First-principles data

Compound & Symmetry & Method & Result \\
\hline
V2CoPd9 & P4/mmm & r²SCAN & per-atom electron population of the occupied V(3d) states 3.7; occupied V 3d band centre relative to E$_F$ -2.02 eV; per-atom electron population of the occupied Co(3d) states 7.5; occupied Co 3d band centre relative to E$_F$ -2.55 eV; per-atom electron population of the occupied Pd(4d) states 9.3; occupied Pd 4d band centre relative to E$_F$ -3.02 eV \\
monoclinic NiSc$_2$B$_4$O$_{10}$ & P2$_1$/c, monoclinic & r2SCAN+U & per-atom electron population of the occupied O(2p) states 4.9; VBM-referenced center of mass of the occupied O 2p partial DOS -3.84 eV \\
tetragonal Ba$_2$AuAl$_4$Si$_3$ & P$\bar{4}$m2, tetragonal & r²SCAN & per-atom electron population of the occupied Ba(5p) states 5.9; occupied Ba 5p band centre relative to E$_F$ -13.83 eV; per-atom electron population of the occupied Au(5d) states 9.6; occupied Au 5d band centre relative to E$_F$ -5.34 eV; per-atom electron population of the occupied Al(3p) states 2.2; occupied Al 3p band centre relative to E$_F$ -4.11 eV \\
monoclinic Y$_5$PdS$_4$ & C2/m, monoclinic & r²SCAN & per-atom electron population of the occupied Y(4d) states 2.1; per-atom electron population of the occupied Pd(4d) states 9.2; occupied Pd 4d band centre relative to E$_F$ -3.66 eV; per-atom electron population of the occupied S(3p) states 4.7; occupied S 3p band centre relative to E$_F$ -5.29 eV \\
orthorhombic TiV$_2$C & Cmcm, orthorhombic & r²SCAN & per-atom electron population of the occupied Ti(3d) states 2.9; occupied Ti 3d band centre relative to E$_F$ -1.55 eV; per-atom electron population of the occupied V(3d) states 3.9; occupied V 3d band centre relative to E$_F$ -1.71 eV; per-atom electron population of the occupied C(2p) states 3.5; occupied C 2p band centre relative to E$_F$ -3.96 eV \\
orthorhombic In (indium metal) & Cmce, orthorhombic & r²SCAN & per-atom electron population of the occupied In(5s) states 1.1; occupied In 5s band centre relative to E$_F$ -5.36 eV; per-atom electron population of the occupied In(5p) states 1.9; occupied In 5p band centre relative to E$_F$ -3.09 eV \\
trigonal BaCaAg$_2$Zn$_2$ & P$\bar{3}$m1, trigonal & r²SCAN & per-atom electron population of the occupied Ba(5p) states 6.0; occupied Ba 5p band centre relative to E$_F$ -14.17 eV; per-atom electron population of the occupied Ag(4d) states 9.9; occupied Ag 4d band centre relative to E$_F$ -5.08 eV; per-atom electron population of the occupied Zn(3d) states 10; occupied Zn 3d band centre relative to E$_F$ -7.46 eV \\
cerussite (lead(II) carbonate) & Pnma, orthorhombic & r²SCAN & per-atom electron population of the occupied Pb(6s) states 1.9; VBM-referenced center of mass of the occupied Pb 6s partial DOS -5.01 eV; per-atom electron population of the occupied Pb(6p) states 0.8; VBM-referenced center of mass of the occupied Pb 6p partial DOS -3.71 eV; per-atom electron population of the occupied C(2p) states 1.4; VBM-referenced center of mass of the occupied C 2p partial DOS -5.90 eV \\
Hf2ZnSb & P21/m & r²SCAN & per-atom electron population of the occupied Sb(5p) states 3.8; occupied Sb 5p band centre relative to E$_F$ -4.16 eV \\
monoclinic Ti$_3$Rh$_2$Pd$_2$ & C2/m, monoclinic & r²SCAN & per-atom electron population of the occupied Ti(3d) states 2.8; occupied Ti 3d band centre relative to E$_F$ -2.53 eV; per-atom electron population of the occupied Rh(4d) states 8.3; occupied Rh 4d band centre relative to E$_F$ -3.29 eV; per-atom electron population of the occupied Pd(4d) states 9.2; occupied Pd 4d band centre relative to E$_F$ -3.77 eV \\
CaPdN & P42/mmc & r²SCAN & per-atom electron population of the occupied Pd(4d) states 8.9; occupied Pd 4d band centre relative to E$_F$ -3.49 eV; per-atom electron population of the occupied N(2p) states 4.4; occupied N 2p band centre relative to E$_F$ -3.83 eV \\
monoclinic GeO$_2$N & P2/m, monoclinic & r2SCAN+rVV10 & per-atom electron population of the occupied N(2p) states 3.0; VBM-referenced center of mass of the occupied N 2p partial DOS -3.91 eV \\
triclinic C$_{11}$H$_{24}$N$_2$O$_4$ & P1, triclinic & r2SCAN+rVV10 & per-atom electron population of the occupied N(2p) states 3.9; VBM-referenced center of mass of the occupied N 2p partial DOS -6.67 eV \\
Mn3NiAs4 & P2/m & r²SCAN & per-atom electron population of the occupied Mn(3d) states 5.6; occupied Mn 3d band centre relative to E$_F$ -3.17 eV; per-atom electron population of the occupied Ni(3d) states 8.8; occupied Ni 3d band centre relative to E$_F$ -2.19 eV; per-atom electron population of the occupied As(4s) states 1.7; occupied As 4s band centre relative to E$_F$ -11.54 eV \\
CsNa2Cu3P2 & R-3m & r²SCAN & per-atom electron population of the occupied Cs(5p) states 6.0; VBM-referenced center of mass of the occupied Cs 5p partial DOS -9.50 eV; per-atom electron population of the occupied Cu(3d) states 9.8; VBM-referenced center of mass of the occupied Cu 3d partial DOS -2.74 eV; per-atom electron population of the occupied P(3p) states 4.5; VBM-referenced center of mass of the occupied P 3p partial DOS -2.52 eV \\
C17H13NO3 & P-1 & r2SCAN+rVV10 & per-atom electron population of the occupied N(2p) states 3.2; VBM-referenced center of mass of the occupied N 2p partial DOS -4.97 eV \\
La4N2Te2S & C2/m & r2SCAN+rVV10 & per-atom electron population of the occupied Te(5s) states 1.7; VBM-referenced center of mass of the occupied Te 5s partial DOS -10.06 eV; per-atom electron population of the occupied Te(5p) states 4.6; VBM-referenced center of mass of the occupied Te 5p partial DOS -1.65 eV; per-atom electron population of the occupied S(3p) states 4.6; VBM-referenced center of mass of the occupied S 3p partial DOS -3.03 eV \\
orthorhombic YPdSn$_3$ & Cmmm, orthorhombic & r²SCAN & per-atom electron population of the occupied Sn(5p) states 2.7; occupied Sn 5p band centre relative to E$_F$ -3.38 eV \\
orthorhombic La$_3$Cu$_3$Al & Cmcm, orthorhombic & r²SCAN & per-atom electron population of the occupied La(5d) states 2.3; occupied La 5d band centre relative to E$_F$ -1.77 eV; per-atom electron population of the occupied La(4f) states 0.2; occupied La 4f band centre relative to E$_F$ -1.47 eV; per-atom electron population of the occupied Cu(3d) states 9.7; occupied Cu 3d band centre relative to E$_F$ -3.26 eV \\
orthorhombic CrFeAs$_2$ & Pnnm, orthorhombic & r²SCAN & per-atom electron population of the occupied As(4p) states 3.8; occupied As 4p band centre relative to E$_F$ -3.80 eV \\
monoclinic Rb$_2$CuZn$_3$F$_{12}$ & P2$_1$/m, monoclinic & r²SCAN & per-atom electron population of the occupied Rb(4p) states 6.0; occupied Rb 4p band centre relative to E$_F$ -7.86 eV; per-atom electron population of the occupied Cu(3d) states 8.7; occupied Cu 3d band centre relative to E$_F$ -3.63 eV; per-atom electron population of the occupied Zn(3d) states 9.8; occupied Zn 3d band centre relative to E$_F$ -3.67 eV \\
UH8C14O6 & C2/m & r2SCAN+rVV10 & per-atom electron population of the occupied C(2p) states 2.7; VBM-referenced center of mass of the occupied C 2p partial DOS -4.63 eV; per-atom electron population of the occupied O(2p) states 4.5; VBM-referenced center of mass of the occupied O 2p partial DOS -3.61 eV \\
Rb6ReP4 & P63mc & r2SCAN+rVV10 & per-atom electron population of the occupied Rb(4p) states 6.0; occupied Rb 4p band centre relative to E$_F$ -12.89 eV; per-atom electron population of the occupied Re(5d) states 5.8; occupied Re 5d band centre relative to E$_F$ -3.88 eV; per-atom electron population of the occupied P(3p) states 4.2; occupied P 3p band centre relative to E$_F$ -2.61 eV \\
orthorhombic NaMgIn$_2$Br$_5$ & Cmc2$_1$, orthorhombic & r2SCAN+rVV10 & per-atom electron population of the occupied In(5s) states 1.9; VBM-referenced center of mass of the occupied In 5s partial DOS -2.61 eV; per-atom electron population of the occupied In(5p) states 0.9; per-atom electron population of the occupied Br(4p) states 5.6; VBM-referenced center of mass of the occupied Br 4p partial DOS -2.71 eV \\
C12H16MgO8 & P21/c & r2SCAN+rVV10 & per-atom electron population of the occupied H(1s) states 0.6; VBM-referenced center of mass of the occupied H 1s partial DOS -5.66 eV; per-atom electron population of the occupied C(2p) states 2.6; VBM-referenced center of mass of the occupied C 2p partial DOS -5.59 eV; per-atom electron population of the occupied O(2p) states 4.6; VBM-referenced center of mass of the occupied O 2p partial DOS -4.37 eV \\
cubic Mg$_4$Rh$_7$P$_6$ & Im$\bar{3}$m, cubic & r²SCAN & per-atom electron population of the occupied Rh(4d) states 8.4; occupied Rh 4d band centre relative to E$_F$ -3.38 eV; per-atom electron population of the occupied P(3p) states 3.8; occupied P 3p band centre relative to E$_F$ -4.88 eV \\
ZrBi & P4/nmm & r2SCAN+rVV10 & per-atom electron population of the occupied Zr(4d) states 3.1; occupied Zr 4d band centre relative to E$_F$ -1.84 eV; per-atom electron population of the occupied Bi(6s) states 1.7; occupied Bi 6s band centre relative to E$_F$ -11.13 eV; per-atom electron population of the occupied Bi(6p) states 3.5; occupied Bi 6p band centre relative to E$_F$ -2.86 eV \\
BaLu2O4 & Pnma & r²SCAN & per-atom electron population of the occupied Ba(5p) states 5.9; VBM-referenced center of mass of the occupied Ba 5p partial DOS -10.89 eV; per-atom electron population of the occupied Lu(5d) states 1.3; VBM-referenced center of mass of the occupied Lu 5d partial DOS -2.39 eV; per-atom electron population of the occupied Lu(4f) states 14; VBM-referenced center of mass of the occupied Lu 4f partial DOS -1.80 eV \\
Sc2PdAl & Fm-3m & r²SCAN & per-atom electron population of the occupied Sc(3d) states 1.8; occupied Sc 3d band centre relative to E$_F$ -2.04 eV; per-atom electron population of the occupied Pd(4d) states 9.2; occupied Pd 4d band centre relative to E$_F$ -3.51 eV; per-atom electron population of the occupied Al(3p) states 2.7; occupied Al 3p band centre relative to E$_F$ -2.27 eV \\
triclinic C$_{10}$H$_9$BrN$_4$OS & P$\bar{1}$, triclinic & r2SCAN+rVV10 & per-atom electron population of the occupied N(2p) states 3.2; VBM-referenced center of mass of the occupied N 2p partial DOS -5.58 eV; per-atom electron population of the occupied S(3p) states 4.4; VBM-referenced center of mass of the occupied S 3p partial DOS -1.72 eV; per-atom electron population of the occupied Br(4p) states 5.0; VBM-referenced center of mass of the occupied Br 4p partial DOS -2.40 eV \\
CsNpVBr6 & P312 & r2SCAN+U & per-atom electron population of the occupied Cs(5p) states 6.0; VBM-referenced center of mass of the occupied Cs 5p partial DOS -8.08 eV; per-atom electron population of the occupied Np(6d) states 1.7; per-atom electron population of the occupied Np(5f) states 4.2; VBM-referenced center of mass of the occupied Np 5f partial DOS -0.45 eV; per-atom electron population of the occupied V(3d) states 3.6 \\
GdRh3Si2 & P6/mmm & r²SCAN & per-atom electron population of the occupied Si(3p) states 2.7; occupied Si 3p band centre relative to E$_F$ -4.34 eV \\